DFT results

r2SCAN+rVV10 run on AgIn2SbTe2 in Cmc21 finished: rms vibrational amplitude of Ag in the a direction at 298 K = 0.189 angstrom, rms displacement of Ag along the b axis at 298 K = 0.179 angstrom, Ag c-axis RMS displacement at 298 K = 0.167 angstrom, rms vibrational amplitude of In in the a direction at 298 K = 0.146 angstrom, rms displacement of In along the b axis at 298 K = 0.147 angstrom, In c-axis RMS displacement at 298 K = 0.148 angstrom
r2SCAN run on tetragonal CuRh2O4 finished: Cu c-axis RMS displacement at 298 K = 0.133 angstrom, Cu RMS displacement ⊥ c at 298 K = 0.080 angstrom, Rh c-axis RMS displacement at 298 K = 0.076 angstrom, Rh RMS displacement ⊥ c at 298 K = 0.058 angstrom, O c-axis RMS displacement at 298 K = 0.090 angstrom, O RMS displacement ⊥ c at 298 K = 0.072 angstrom
r2SCAN run on BaAl(BO3)F2 in P6_3/m finished: O c-axis RMS displacement at 298 K = 0.117 angstrom, O RMS displacement ⊥ c at 298 K = 0.076 angstrom, F c-axis RMS displacement at 298 K = 0.088 angstrom, F RMS displacement ⊥ c at 298 K = 0.120 angstrom
r2SCAN run on NiAs-type BaO in P63/mmc finished: Ba c-axis RMS displacement at 298 K = 0.094 angstrom, Ba RMS displacement ⊥ c at 298 K = 0.088 angstrom, O c-axis RMS displacement at 298 K = 0.101 angstrom, O RMS displacement ⊥ c at 298 K = 0.119 angstrom
r2SCAN run on Ba6O5F in C2/m finished: rms vibrational amplitude of Ba in the a direction at 298 K = 0.093 angstrom, rms displacement of Ba along the b axis at 298 K = 0.094 angstrom, Ba c-axis RMS displacement at 298 K = 0.093 angstrom, rms vibrational amplitude of O in the a direction at 298 K = 0.112 angstrom, rms displacement of O along the b axis at 298 K = 0.112 angstrom, O c-axis RMS displacement at 298 K = 0.111 angstrom
r2SCAN run on Rb2NaCo(CN)6 in P21/c finished: rms vibrational amplitude of Co in the a direction at 298 K = 0.132 angstrom, rms displacement of Co along the b axis at 298 K = 0.122 angstrom, Co c-axis RMS displacement at 298 K = 0.128 angstrom, rms vibrational amplitude of C in the a direction at 298 K = 0.151 angstrom, rms displacement of C along the b axis at 298 K = 0.143 angstrom, C c-axis RMS displacement at 298 K = 0.149 angstrom
r2SCAN+U run on CoSi(BO3)2 in R-3 finished: O c-axis RMS displacement at 298 K = 0.071 angstrom, O RMS displacement ⊥ c at 298 K = 0.058 angstrom
r2SCAN run on ZrFeSi in Pnma finished: rms vibrational amplitude of Zr in the a direction at 298 K = 0.060 angstrom, rms displacement of Zr along the b axis at 298 K = 0.059 angstrom, Zr c-axis RMS displacement at 298 K = 0.060 angstrom, rms vibrational amplitude of Fe in the a direction at 298 K = 0.066 angstrom, rms displacement of Fe along the b axis at 298 K = 0.074 angstrom, Fe c-axis RMS displacement at 298 K = 0.063 angstrom
r2SCAN run on BaCrSe2F in P2_1/m finished: rms vibrational amplitude of Ba in the a direction at 298 K = 0.132 angstrom, rms displacement of Ba along the b axis at 298 K = 0.084 angstrom, Ba c-axis RMS displacement at 298 K = 0.118 angstrom, rms vibrational amplitude of Cr in the a direction at 298 K = 0.086 angstrom, rms displacement of Cr along the b axis at 298 K = 0.082 angstrom, Cr c-axis RMS displacement at 298 K = 0.091 angstrom
r2SCAN run on SrSbF5 in Pbcm finished: rms vibrational amplitude of F in the a direction at 298 K = 0.147 angstrom, rms displacement of F along the b axis at 298 K = 0.151 angstrom, F c-axis RMS displacement at 298 K = 0.139 angstrom
r2SCAN+rVV10 run on CrTeSe4 in P2/m finished: rms vibrational amplitude of Cr in the a direction at 298 K = 0.110 angstrom, rms displacement of Cr along the b axis at 298 K = 0.081 angstrom, Cr c-axis RMS displacement at 298 K = 0.080 angstrom, rms vibrational amplitude of Te in the a direction at 298 K = 0.126 angstrom, rms displacement of Te along the b axis at 298 K = 0.084 angstrom, Te c-axis RMS displacement at 298 K = 0.089 angstrom
r2SCAN run on BaSr2CuF8 in P-1 finished: rms vibrational amplitude of Cu in the a direction at 298 K = 0.131 angstrom, rms displacement of Cu along the b axis at 298 K = 0.109 angstrom, Cu c-axis RMS displacement at 298 K = 0.101 angstrom, rms vibrational amplitude of F in the a direction at 298 K = 0.133 angstrom, rms displacement of F along the b axis at 298 K = 0.129 angstrom, F c-axis RMS displacement at 298 K = 0.129 angstrom
r2SCAN run on Y3CuSiSe7 in P6_3 finished: Y c-axis RMS displacement at 298 K = 0.106 angstrom, Y RMS displacement ⊥ c at 298 K = 0.094 angstrom, Cu c-axis RMS displacement at 298 K = 0.162 angstrom, Cu RMS displacement ⊥ c at 298 K = 0.098 angstrom, Si c-axis RMS displacement at 298 K = 0.079 angstrom, Si RMS displacement ⊥ c at 298 K = 0.090 angstrom
r2SCAN run on Ruddlesden–Popper NaPrTiO4 finished: O c-axis RMS displacement at 298 K = 0.097 angstrom, O RMS displacement ⊥ c at 298 K = 0.100 angstrom
r2SCAN run on CaTi4(PO4)6 in R-3 finished: Ca c-axis RMS displacement at 298 K = 0.070 angstrom, Ca RMS displacement ⊥ c at 298 K = 0.160 angstrom, Ti c-axis RMS displacement at 298 K = 0.064 angstrom, Ti RMS displacement ⊥ c at 298 K = 0.069 angstrom, P c-axis RMS displacement at 298 K = 0.072 angstrom, P RMS displacement ⊥ c at 298 K = 0.067 angstrom
r2SCAN run on Zn2Si2AsP3 in C2 finished: rms vibrational amplitude of As in the a direction at 298 K = 0.082 angstrom, rms displacement of As along the b axis at 298 K = 0.078 angstrom, As c-axis RMS displacement at 298 K = 0.078 angstrom, rms vibrational amplitude of P in the a direction at 298 K = 0.078 angstrom, rms displacement of P along the b axis at 298 K = 0.079 angstrom, P c-axis RMS displacement at 298 K = 0.078 angstrom
r2SCAN run on C54 TiSi2 finished: rms vibrational amplitude of Ti in the a direction at 298 K = 0.052 angstrom, rms displacement of Ti along the b axis at 298 K = 0.059 angstrom, Ti c-axis RMS displacement at 298 K = 0.053 angstrom, rms vibrational amplitude of Si in the a direction at 298 K = 0.069 angstrom, rms displacement of Si along the b axis at 298 K = 0.077 angstrom, Si c-axis RMS displacement at 298 K = 0.064 angstrom
r2SCAN run on BaSbF7 in P-1 finished: rms vibrational amplitude of F in the a direction at 298 K = 0.142 angstrom, rms displacement of F along the b axis at 298 K = 0.147 angstrom, F c-axis RMS displacement at 298 K = 0.155 angstrom
r2SCAN run on ZrSnO4 in Cmmm finished: rms vibrational amplitude of Zr in the a direction at 298 K = 0.071 angstrom, rms displacement of Zr along the b axis at 298 K = 0.061 angstrom, Zr c-axis RMS displacement at 298 K = 0.051 angstrom, rms vibrational amplitude of Sn in the a direction at 298 K = 0.055 angstrom, rms displacement of Sn along the b axis at 298 K = 0.062 angstrom, Sn c-axis RMS displacement at 298 K = 0.049 angstrom
r2SCAN+U run on Li2VF6 in P4_2/mnm finished: Li c-axis RMS displacement at 298 K = 0.116 angstrom, Li RMS displacement ⊥ c at 298 K = 0.132 angstrom, V c-axis RMS displacement at 298 K = 0.078 angstrom, V RMS displacement ⊥ c at 298 K = 0.080 angstrom, F c-axis RMS displacement at 298 K = 0.104 angstrom, F RMS displacement ⊥ c at 298 K = 0.111 angstrom
r2SCAN run on SrAl4O7 in Pmn2_1 finished: rms vibrational amplitude of O in the a direction at 298 K = 0.091 angstrom, rms displacement of O along the b axis at 298 K = 0.110 angstrom, O c-axis RMS displacement at 298 K = 0.099 angstrom
r2SCAN+U run on cordylite (NaBaCe2(CO3)4F) finished: Na c-axis RMS displacement at 298 K = 0.101 angstrom, Na RMS displacement ⊥ c at 298 K = 0.159 angstrom, Ba c-axis RMS displacement at 298 K = 0.103 angstrom, Ba RMS displacement ⊥ c at 298 K = 0.096 angstrom, Ce c-axis RMS displacement at 298 K = 0.078 angstrom, Ce RMS displacement ⊥ c at 298 K = 0.078 angstrom
r2SCAN run on Hf2Hg in I4/mmm finished: Hf c-axis RMS displacement at 298 K = 0.081 angstrom, Hf RMS displacement ⊥ c at 298 K = 0.078 angstrom, Hg c-axis RMS displacement at 298 K = 0.115 angstrom, Hg RMS displacement ⊥ c at 298 K = 0.102 angstrom
r2SCAN+U run on BaMo(BO3)2 in P-1 finished: rms vibrational amplitude of B in the a direction at 298 K = 0.079 angstrom, rms displacement of B along the b axis at 298 K = 0.078 angstrom, B c-axis RMS displacement at 298 K = 0.096 angstrom, rms vibrational amplitude of O in the a direction at 298 K = 0.101 angstrom, rms displacement of O along the b axis at 298 K = 0.102 angstrom, O c-axis RMS displacement at 298 K = 0.128 angstrom